Relaxed structures from a DFT study of the aqueous cleavage of the Si-H bond of Si(OH)-H on an edge of a ten-atom cage cut from silicon and capped with H, as on a (100) face (a cluster model of silicon) by water (helped by NH3); 3 further explicit waters

They can include metastable forms and fragments. Learned potentials proposed many of the starting structures.

The reactants' complex (27 H, 1 N, 5 O and 10 Si atoms, singlet), relaxed in B3LYP-D4 in a continuum of water:
43
pbc="F F F"
O -0.415 1.606 -0.738
Si -1.422 0.443 -0.233
H -2.863 0.804 -0.443
Si -1.15 0.019 2.074
Si -2.605 -1.661 2.831
Si -2.206 -3.652 1.656
Si 0.011 -4.327 2.027
Si 1.486 -2.661 1.277
Si 1.056 -0.68 2.461
Si 1.129 -2.334 -1.021
Si -1.067 -1.588 -1.383
Si -2.53 -3.265 -0.635
O 1.386 4.56 -3.245
N 2.251 1.55 -0.907
O 2.323 4.395 -0.643
O -0.389 2.496 -3.211
O -0.055 3.813 0.681
H 2.483 2.564 -0.821
H -1.397 1.264 2.864
H -4.021 -1.241 2.63
H -2.415 -1.897 4.291
H -3.14 -4.717 2.129
H 0.224 -4.58 3.48
H 0.279 -5.603 1.304
H 2.893 -3.101 1.515
H 2.01 0.378 2.018
H 1.299 -0.914 3.913
H 2.107 -1.341 -1.546
H 1.376 -3.616 -1.739
H -1.266 -1.397 -2.853
H -3.944 -2.855 -0.871
H -2.302 -4.529 -1.392
H -0.106 1.754 -3.767
H 0.727 3.817 -3.264
H 2.715 1.023 -0.162
H 1.186 1.46 -0.822
H 0.878 5.354 -3.47
H 1.497 4.292 -0.112
H 2.002 4.55 -1.563
H -0.425 2.125 -2.276
H 2.567 1.195 -1.814
H 0.065 3.537 1.602
H -0.233 2.963 0.177

The products' complex (27 H, 1 N, 5 O and 10 Si atoms, singlet), relaxed in B3LYP-D4 in a continuum of water:
43
pbc="F F F"
O 0.216 2.35 1.639
Si 0.344 0.818 0.99
H -2.628 -2.268 1.96
Si -1.628 0.416 -0.264
Si -1.945 2.162 -1.799
Si -0.105 2.295 -3.253
Si 0.108 0.268 -4.418
Si 0.4 -1.496 -2.896
Si -1.474 -1.581 -1.486
Si 2.339 -1.116 -1.628
Si 2.181 0.928 -0.487
Si 1.873 2.658 -2.041
O -1.889 2.372 3.4
N 0.467 -2.929 1.78
O 2.959 -0.673 3.214
O -1.329 -0.242 3.999
O 0.54 -0.325 2.112
H -0.545 2.469 2.262
H -2.822 0.343 0.633
H -2.096 3.457 -1.077
H -3.182 1.96 -2.607
H -0.308 3.408 -4.228
H -1.109 0.022 -5.242
H 1.272 0.339 -5.346
H 0.533 -2.782 -3.644
H -1.35 -2.75 -0.571
H -2.697 -1.799 -2.311
H 2.505 -2.227 -0.647
H 3.527 -1.138 -2.528
H 3.454 1.157 0.264
H 1.795 3.966 -1.331
H 3.017 2.736 -2.993
H -2.734 2.425 2.927
H -1.803 1.421 3.667
H 0.487 -1.846 1.881
H 1.031 -3.218 0.974
H 0.846 -3.368 2.625
H 2.067 -0.512 2.798
H 3.593 -0.522 2.498
H -2.78 -2.755 2.526
H -2.019 -0.858 3.708
H -0.612 -0.317 3.301
H -0.497 -3.249 1.641

An intermediate (27 H, 1 N, 5 O and 10 Si atoms, singlet), relaxed in B3LYP-D4 in a continuum of water:
43
pbc="F F F"
O -2.071 -1.654 0.551
Si -1.229 -0.066 0.737
H -2.468 0.597 1.253
Si -0.72 0.151 -1.558
Si 1.601 -0.012 -1.887
Si 2.739 1.912 -1.173
Si 1.905 3.761 -2.354
Si -0.382 4.027 -1.899
Si -1.502 2.099 -2.614
Si -0.756 4.156 0.409
Si -0.04 2.147 1.393
Si 2.294 2.217 1.109
O -1.051 -3.654 -1.002
N 1.043 -3.31 0.872
O -2.32 -3.395 2.612
O -0.08 -4.927 2.916
O -0.118 -0.898 1.739
H -2.963 -1.531 0.193
H -1.309 -0.968 -2.364
H 1.887 -0.249 -3.333
H 2.125 -1.198 -1.149
H 4.2 1.768 -1.454
H 2.113 3.583 -3.82
H 2.648 4.991 -1.954
H -0.906 5.222 -2.627
H -2.965 2.254 -2.364
H -1.337 1.926 -4.088
H -2.222 4.367 0.611
H -0.085 5.371 0.963
H -0.219 2.407 2.871
H 2.98 3.46 1.578
H 2.943 1.089 1.847
H -0.97 -3.318 -1.907
H -1.467 -2.911 -0.491
H 2.045 -3.302 0.663
H 0.817 -4.007 1.613
H 0.486 -3.539 0.024
H -2.514 -2.876 3.406
H -2.217 -2.725 1.883
H -0.312 -5.831 2.657
H -0.923 -4.41 2.836
H 0.727 -2.371 1.203
H 0.595 -0.354 2.102

An intermediate (27 H, 1 N, 5 O and 10 Si atoms, singlet), relaxed in B3LYP-D4 in a continuum of water:
43
pbc="F F F"
O 1.722 0.667 -0.417
Si 0.211 0.024 -0.701
H -0.929 2.949 -2.155
Si 0.546 -2.281 -1.008
Si -1.512 -3.389 -1.197
Si -2.795 -3.013 0.732
Si -1.629 -3.807 2.609
Si 0.425 -2.686 2.812
Si 1.691 -3.085 0.876
Si 0.011 -0.389 3.075
Si -1.135 0.426 1.199
Si -3.175 -0.711 0.982
O 1.78 2.919 0.967
N 1.333 3.544 -3.258
O -0.304 4.243 -0.14
O 3.096 1.42 -2.666
O -0.466 0.63 -2.069
H 1.669 4.432 -2.871
H 1.365 -2.519 -2.234
H -1.293 -4.852 -1.374
H -2.25 -2.895 -2.394
H -4.099 -3.73 0.615
H -1.393 -5.272 2.474
H -2.447 -3.591 3.836
H 1.157 -3.206 4.004
H 3.015 -2.411 0.987
H 1.94 -4.55 0.752
H 1.3 0.343 3.234
H -0.781 -0.179 4.32
H -1.407 1.882 1.374
H -3.919 -0.196 -0.202
H -4.026 -0.478 2.183
H 1.001 3.425 0.61
H 1.57 2.747 1.898
H 2.028 2.786 -3.055
H 1.77 1.508 0.129
H 0.388 3.301 -2.818
H -0.595 3.707 -0.945
H -1.068 4.219 0.457
H 2.68 1.096 -1.83
H 3.996 1.681 -2.42
H -0.69 1.647 -2.096
H 1.221 3.646 -4.273
